formula  symmetry  case  functional  remark  result
B2 TaRu  -  -  DFT (r2SCAN)  doubtful: two programs disagree under PBEsol  k at 193 nm 3.303
Sb2PTe3  Cm  -0.5% uniaxial strain along [001]  r²SCAN+D3(BJ)  -  strain energy E_s 0.096 meV/atom; axial stress under uniaxial loading (tensile positive) -0.203 GPa
PuAl3  R-3m, no. 166  under uniaxial strain of +3.6% in the [11-20] direction  DFT (r2SCAN)  not the ground state  DOS within ~0.4 eV of E_F 0.868 states/eV per atom; near-E_F spin polarization 53.99 %; largest local spin magnetic moment μ_spin 5.025 Bohr magnetons
Ge2H8NO2P  P2_1/c, no. 14  -  r²SCAN+D3(BJ)-ATM  -  formation energy -0.45 eV atom⁻¹